ZrRuAs (P-62m): calculated and measured properties

Band gap. In the lab it is 0 eV (Fe2P type, a metal, no gap). Calculations give 0.00 eV with GGA-PBE, 0.00 eV with AM05, 0.00 eV with rSCAN, 0.00 eV with r²SCAN, 0.00 eV with revPBE, 0.00 eV with GGA-PBEsol, 0.00 eV with revTPSS and 0.00 eV with r²SCAN+rVV10.